Within HSE06, wolframite TaInO₄ (under biaxial strain of +0.5% in the (001) plane) is found to have a maximum first-shell bond length around indium of 2.246 Å and an ε_zz (z normal to the (001) plane) of -0.444 %.
Within r2SCAN, orthorhombic InWO₄ [Cmmm] (under biaxial strain of +1% in the (001) plane) is found to have a maximum first-shell bond length around indium of 2.176 Å and an ε_zz (z normal to the (001) plane) of -0.966 %.
Within r2SCAN, monoclinic InPd₂F₈ [C2/m] (-0.5% axial strain in the [010] direction) is found to have a maximum first-shell bond length around indium of 2.085 Å and an average strain perpendicular to the loading direction of 0.178 %.
AgIn2NiBiSb [C2] (at 4 GPa) was studied in r2SCAN, where its maximum first-shell bond length around indium equals 3.733 Å and its ΔV/V_0 equals -4.886 %.
monoclinic InK₂RbCl₄ [P2/m] (under biaxial strain of -1.5% in the (001) plane) was studied in r2SCAN, where its maximum first-shell bond length around indium equals 3.226 Å and its ε_zz (z normal to the (001) plane) equals 1.753 %.
Within HSE06, monoclinic Ga₃InP₄ [Pm] (under 6 GPa) is found to have a maximum first-shell bond length around indium of 2.483 Å and a ΔV/V_0 of -6.217 %.
RhIn2 [Cmc21] (+1.5% uniaxial strain along [001]) was studied in r2SCAN, where its maximum first-shell bond length around indium equals 2.726 Å and its average strain perpendicular to the loading direction equals -0.635 %.
In2BiSbS2 [Cm] (-2% uniaxial strain along [010]) was studied in r2SCAN+D3(BJ), where its maximum first-shell bond length around indium equals 2.857 Å and its average strain perpendicular to the loading direction equals 0.649 %.